First-principles data

Within DFT-HSE06, MgGd3O [Pm-3m] (remark: not the ground state) is found to have a DOS near EF (about ±0.2 eV) of 0.609 states/eV per atom, a spin polarization ratio near the Fermi energy of -17.58 %, a polycrystalline shear modulus in the Voigt-Reuss-Hill approximation of 38.23 GPa, a Hill-averaged Young's modulus of 95.94 GPa, a single-crystal elastic constant C11 of 105.2 GPa and a single-crystal elastic constant C12 of 45.21 GPa.

LaMo2B2N [I4/mmm] was studied in LAK, where its DOS near EF (about ±0.2 eV) equals 0.321 states/eV per atom.

Within DFT (LDA), CaNi2Si [R-3m] is found to have a DOS near EF (about ±0.2 eV) of 0.579 states/eV per atom and an average Fermi velocity of 5.325 10⁵ m/s.

Within DFT-PBEsol, HfInS2 [R-3m] is found to have a DOS near EF (about ±0.2 eV) of 0.398 states/eV per atom, an average Fermi velocity of 6.240 10⁵ m/s, a polycrystalline shear modulus in the Voigt-Reuss-Hill approximation of 15.36 GPa, a Hill-averaged Young's modulus of 41.08 GPa, a single-crystal elastic constant C11 of 100.9 GPa and a single-crystal elastic constant C12 of 29.11 GPa.

TaSn2S2Se4 [P3m1] was studied in rVV10+SOC, where its DOS near EF (about ±0.2 eV) equals 0.324 states/eV per atom.

YCu3Sb2 [P-3m1] was studied in PBEsol+SOC, where its DOS near EF (about ±0.2 eV) equals 0.130 states/eV per atom.

VPd3 [Pm-3m] (+1.6% biaxial strain in the (111) plane) was studied in DFT-r2SCAN (remark: not the ground state), where its DOS near EF (about ±0.2 eV) equals 0.883 states/eV per atom, its average Fermi velocity equals 2.957 10⁵ m/s, its spin polarization ratio near the Fermi energy equals 55.14 %, its largest atomic spin magnetic moment equals 1.810 Bohr magnetons and its direction-averaged in-plane stress σip (positive for tension) equals 5.176 GPa.

Within DFT-PBEsol, RhPt2Zn3 [P4/mmm] is found to have a DOS near EF (about ±0.2 eV) of 0.222 states/eV per atom, a polycrystalline shear modulus in the Voigt-Reuss-Hill approximation of 52.91 GPa, a Hill-averaged Young's modulus of 146.1 GPa, a single-crystal elastic constant C11 of 224.8 GPa, a single-crystal elastic constant C12 of 206.4 GPa and a single-crystal elastic constant C13 of 176.4 GPa.

Within optB86b-vdW, Cu3AsS4 [P-43m] (+2% biaxial strain in the (111) plane) is found to have a DOS near EF (about ±0.2 eV) of 0.367 states/eV per atom.

Within SCAN, Ti2VCN2 [I4/mmm] is found to have a DOS near EF (about ±0.2 eV) of 0.387 states/eV per atom.

Within DFT-r2SCAN, Zr2TiNbN4 [I4/mmm] is found to have a DOS near EF (about ±0.2 eV) of 0.438 states/eV per atom.

RhAl3 [Pm-3n] was studied in MS-B86bl, where its DOS near EF (about ±0.2 eV) equals 0.166 states/eV per atom.

Mn2CoSn [F-43m] was studied in WC, where its DOS near EF (about ±0.2 eV) equals 1.360 states/eV per atom and its average Fermi velocity equals 2.090 10⁵ m/s.

Within DFT (LDA), ZrVN2 [Pmma] is found to have a DOS near EF (about ±0.2 eV) of 0.733 states/eV per atom and a largest atomic spin magnetic moment of 0.001 Bohr magnetons.

Within DFT-PBEsol, W8NbMo [P-1] (-1.5% biaxial strain in the (001) plane) (remark: doubtful) is found to have a DOS near EF (about ±0.2 eV) of 0.462 states/eV per atom.

Within HISS, HfAlC2 [P4/mmm] (+1.2% uniaxial strain along [001]) is found to have a DOS near EF (about ±0.2 eV) of 0.495 states/eV per atom, an average Fermi velocity of 4.906 10⁵ m/s, an E_strained − E_unstrained of 1.887 meV per atom and a uniaxial stress σ (positive in tension) of 3.954 GPa.

V2Au [C2/m] was studied in WC, where its DOS near EF (about ±0.2 eV) equals 0.987 states/eV per atom.

Within DFT-r2SCAN, Lu2GaTe [R-3m] is found to have a DOS near EF (about ±0.2 eV) of 0.337 states/eV per atom, an average Fermi velocity of 6.263 10⁵ m/s, a polarization-averaged intraband plasma energy of 3.647 eV, a Drude ħω_p (ab-plane component) of 4.258 eV, a Drude plasma energy ħω_p along the c axis of 1.908 eV and an orientationally averaged ρλ figure of merit of 22.96 10⁻¹⁶ Ω m².

V3N2 [R-3c] (on the lattice of Nb3N2) was studied in rSCAN, where its DOS near EF (about ±0.2 eV) equals 0.867 states/eV per atom.

HfZrW2Ge2 [I4mm] was studied in optB88-vdW, where its DOS near EF (about ±0.2 eV) equals 0.481 states/eV per atom.

ScGeSbTe4 [R3m] was studied in rVV10, where its DOS near EF (about ±0.2 eV) equals 0.094 states/eV per atom.

Ta2CoNi3 [R-3m] was studied in DFT (LDA), where its DOS near EF (about ±0.2 eV) equals 1.236 states/eV per atom.

Within DFT-PBEsol, TaMo5 [P2/m] (remark: doubtful: it relaxed to a cell whose proportions differ from the given one's by over 8%) is found to have a DOS near EF (about ±0.2 eV) of 0.499 states/eV per atom.

CdAgZn [P-6m2] was studied in DFT-HSE06, where its DOS near EF (about ±0.2 eV) equals 0.220 states/eV per atom, its average Fermi velocity equals 12.01 10⁵ m/s, its polycrystalline shear modulus in the Voigt-Reuss-Hill approximation equals 28.24 GPa, its Hill-averaged Young's modulus equals 75.13 GPa, its single-crystal elastic constant C11 equals 137.4 GPa and its single-crystal elastic constant C12 equals 66.10 GPa.